At the r2SCAN meta-GGA level, a barium samarium niobate(1 1 1) slab (Fm-3m) (half a plane of Sm termination above Ba, from the bulk band edges) (remark: 4f levels left out) shows an E_vac − E_VBM of 3.19 eV.
According to r2SCAN meta-GGA, a Zr2HfCa3N6(5 1 2) slab (C2/m) (CaZrN2 (out of Zr2HfCa3N6) termination above Ca2HfZrN4 (out of Zr2HfCa3N6) and Zr2HfCa3N6, from the bulk band edges) has an E_vac − E_VBM of 3.53 eV.
According to r2SCAN meta-GGA, a SnZn2GeN4(1 0 1) slab (I-4) (half a plane of Zn termination above N and Sn, from the bulk band edges) has an E_vac − E_VBM of 5.58 eV.
At the HSE06 hybrid DFT level, a CaSrSeS(10-17) slab (R3m) (half a plane of Se termination above Ca, from the bulk band edges) shows an E_vac − E_VBM of 5.58 eV.
At the r2SCAN meta-GGA level, a potassium orthostannate(-1 1 3) slab (P-1) (O termination above K, from the bulk band edges) shows an E_vac − E_VBM of 4.41 eV.
According to HSE06 hybrid DFT, a B1 sodium bromide(1 1 0) slab (NaBr termination above NaBr, from the bulk band edges) has an E_vac − E_VBM of 7.09 eV.
At the r2SCAN meta-GGA level, a TiSrSi2O7(0 1 0) slab (Cmcm) (Sr termination above 4 O, from the bulk band edges) shows an E_vac − E_VBM of 6.04 eV.
At the r2SCAN meta-GGA level, a sulvanite VCu3S4(1 0 0) slab (P-43m) (half a plane of Cu termination above 2 S, from the bulk band edges) shows an E_vac − E_VBM of 4.53 eV.
At the HSE06 hybrid DFT level, a strontium magnesium fluoride(0 0 1) slab (Cmcm) (half a plane of F termination above SrMgF, from the bulk band edges) shows an E_vac − E_VBM of 9.57 eV.
According to HSE06 hybrid DFT, the (10-10) surface of MgZnMnF6 (P-31c) (ending in half a plane of Mn2F4 over MgZnF4, from the bulk band edges) has an E_vac − E_VBM of 7.13 eV.
According to r²SCAN+rVV10, a cadmium sulfide(11-20) slab (P63mc) (CdS termination above CdS, from the bulk band edges) has an E_vac − E_VBM of 6.33 eV. Measurements on CdS (phase not stated) find an ionisation energy of 7.26 eV (photothreshold).
At the HSE06 hybrid DFT level, the (001) surface of Hf7ZrO16 (P-1) (ending in 2 O over 2 Hf, 2 O, 2 O, 2 Hf, 2 O, 2 O and HfZr, from the bulk band edges) shows an E_vac − E_VBM of 7.61 eV.
At the HSE06 hybrid DFT level, a scandium oxychloride(0 0 1) slab (Pmmn) (Cl termination above Sc, from the bulk band edges) shows an E_vac − E_VBM of 9.26 eV.
At the r²SCAN+rVV10 level, the (100) surface of beta-TeO2 (Pbca) (ending in half a plane of Te over half a plane of O, half a plane of O, half a plane of O, half a plane of O, half a plane of Te and Te, from the bulk band edges) shows an E_vac − E_VBM of 5.46 eV.
At the r2SCAN meta-GGA level, the (010) surface of Sn2P2S6 (P21/c) (ending in S over S, from the bulk band edges) shows an E_vac − E_VBM of 6.07 eV.
According to HSE06 hybrid DFT, a beryllium oxide(1 1 0) slab (P42/mnm) (half a plane of Be2O2 termination above Be, from the bulk band edges) has an E_vac − E_VBM of 8.32 eV.
According to HSE06 hybrid DFT, a Nb2MgO4(0 1 0) slab (Pbcm) (half a plane of Mg termination above 2 O, from the bulk band edges) has an E_vac − E_VBM of 2.87 eV.
At the HSE06 hybrid DFT level, a Cd3Mg2Se5(0 0 1) slab (I-4m2) (half a plane of Cd termination above Se, Mg, Se, Cd, Se and Cd, from the bulk band edges) shows an E_vac − E_VBM of 6.25 eV.
At the r2SCAN meta-GGA level, the (110) surface of AgCd2GaS4 (Pmn21) (ending in Ag over S, from the bulk band edges) shows an E_vac − E_VBM of 6.08 eV.
At the r2SCAN meta-GGA level, a hexagonal GaInO3(10-11) slab (half a plane of In termination above 2 O, from the bulk band edges) shows an E_vac − E_VBM of 6.18 eV.
According to r²SCAN+U, a CrCa2SbO6(0 1 0) slab (P21/c) (2 O termination above Ca, from the bulk band edges) has an E_vac − E_VBM of 5.95 eV.
According to HSE06 hybrid DFT, the (1 0 0) surface of potassium lead hexanitronickelate(II) (Fm-3) (2 O termination above half a plane of K and N, from the bulk band edges) has an E_vac − E_VBM of 6.47 eV.
At the HSE06 hybrid DFT level, the (1 2 0) surface of bridgmanite (magnesium metasilicate) (Pnma) (O termination above O and MgO, from the bulk band edges) shows an E_vac − E_VBM of 8.21 eV.
According to r2SCAN meta-GGA, a monoclinic sodium carbonate(0 0 1) slab (half a plane of Na termination above 2 O, from the bulk band edges) has an E_vac − E_VBM of 4.00 eV.